Simulation summary

r2SCAN+rVV10 gives K3BiTe3 in P213 (at 300 K) a percentage ratio of third-order to harmonic forces under classical thermal sampling of 27, a percentage contribution of four-phonon processes to the scattering of heat-carrying phonons of 8 and a wave-like tunneling share of κ_L in percent of 24.

DFT-r2SCAN predicts that Mg7 N6 Si1 in Ibam (at a temperature of 300 K) has a median mean free path of heat-carrying phonons of 51 nm, a median heat-carrier speed of 5.2 km s⁻¹ and a thermal-conductivity-weighted median phonon lifetime of 9.1 ps.

DFT-HSE06 gives Be1 N2 Sn1 in Pna21 an optical permittivity ε_opt of 5.74, a refractive index n of 2.40, a birefringence δ of 0.060, an optical reflectivity at photon energies below E_g of 0.169 and an electronic polarizability of 6.40 Å³ per formula unit.

r2SCAN+SOC predicts that electrons in K2ReH9 in P-62m has a (S²σ/τ)_max at T = 300 K of 19 ×10¹⁰ W/(m K² s), a (S²σ/τ)_max at T = 600 K of 25 ×10¹⁰ W/(m K² s) and a (S²σ/τ)_max at T = 900 K of 24 ×10¹⁰ W/(m K² s).

DFT-r2SCAN gives H1 Na1 O7 P2 Zn1 in P-1 a root-mean-square displacement of sodium atoms along a at 298 K of 0.168 angstrom, an rms displacement u_rms of Na along [010] at T = 298 K of 0.153 angstrom, a 298 K rms displacement ⟨u_c²⟩^(1/2) of sodium atoms of 0.122 angstrom, a root-mean-square displacement of zinc atoms along a at 298 K of 0.091 angstrom, an rms displacement u_rms of Zn along [010] at T = 298 K of 0.086 angstrom and a 298 K rms displacement ⟨u_c²⟩^(1/2) of zinc atoms of 0.101 angstrom.

r2SCAN+rVV10 predicts that La3MnAlSe7 in P63 (at 600 K) has a frequency at 50% cumulative lattice thermal conductivity of 29 cm^-1 and a frequency at 90% cumulative lattice thermal conductivity of 79 cm^-1.

r2SCAN+rVV10 gives P2 Se6 Sn3 in P-3 (remark: has imaginary modes; without LO-TO splitting) a highest optical phonon frequency at Γ of 368 cm^-1.

DFT-r2SCAN gives HfTiO4 in I41md a n_o of 2.306 and a refractive index for light polarized along the c axis of 2.463. Experiment gives HfTiO4 (orthorhombic, Pbcn) a refractive index of 2.2 (film, at 550 nm, annealed, XPS Hf:Ti 0.38:0.62).

r2SCAN+rVV10 and r2SCAN gives Cd4 S1 Se1 Te2 in I-42m a highest electromechanical coupling k² in the thickness-shear mode of 1.4 %, a largest effective transverse piezoelectric coefficient of a clamped film of 0.18 C/m2 and a largest energy harvesting figure of merit e_31,f²/ε of 0.34 GPa.

DFT-r2SCAN predicts that MgAgAs-type hafnium nickel tin has a √⟨u²⟩ per Cartesian component for Hf at 298 K of 0.062 angstrom, a √⟨u²⟩ per Cartesian component for Ni at 298 K of 0.065 angstrom and a √⟨u²⟩ per Cartesian component for Sn at 298 K of 0.063 angstrom.

DFT-HSE06 gives lithium phosphate monobasic in Pna21 an optical permittivity ε_opt of 2.20, a refractive index n of 1.48, a birefringence δ of 0.016, an optical reflectivity at photon energies below E_g of 0.038 and an electronic polarizability of 5.55 Å³ per formula unit.

DFT-r2SCAN gives O8 Si1 Sr1 V2 in P-3 (remark: has imaginary modes) a minimum phonon frequency (negative if imaginary) of -48 cm^-1, a highest phonon frequency ω_max of 1055 cm^-1 and a maximum ω_LO(Γ) of 1028 cm^-1.